According to DFT-PBE, a sheet of HfSn2SSe5 (-0.5% uniaxial strain along a shortest lattice vector) (remark: doubtful) has an ionization energy of 5.91 eV. At the DFT-PBEsol level, MoW (space group Cmme) (+0.8% (001) biaxial strain) shows a longest W bond length in the first coordination shell of 2.743 angstrom and a relative change in the (001) interplanar spacing of -0.728 %. According to DFT (LDA), TiMo$_{3}$S$_{5}$Se$_{3}$ (space group P3m1) has a density of states within about 0.4 eV of the Fermi energy of 0.484 states/eV per atom. At the DFT-PBEsol level, InLiSe$_{2}$ (space group Pna2$_{1}$) (-1% (010) biaxial strain) shows a longest In bond length in the first coordination shell of 2.592 angstrom and a relative change in the (010) interplanar spacing of 1.082 %. When MnYO3 (hexagonal, P63cm) is measured, the density is 5.14 g/cm³ (single crystal). At the DFT-PBEsol level, paraelectric hexagonal MnYO$_{3}$ (↑↓↑↓ spin stacking of (0001) planes) shows a ρ$_{calc}$ of 5.184 g/cm3 and a mean NN distance of 1.976 angstrom. According to DFT-PBEsol, Al$_{3}$Ga$_{2}$ScN$_{6}$ (space group C2/m) has a K$_{0}$ of 239 GPa. According to MACE-MPA-0 (machine-learned potential), SnHfO$_{4}$ (space group R$\bar{3}$m) has a volume per atom of 11.0 Å³ per atom. At the MEAM (force field) level, α-Ti (space group P6$_{3}$/mmc) (uniaxial strain ε = +1% along [1$\bar{1}$00]) shows an E$_{strained}$ − E$_{unstrained}$ of 0.662 meV atom⁻¹ and an applied uniaxial stress (σ > 0 for tension) of 1.199 GPa.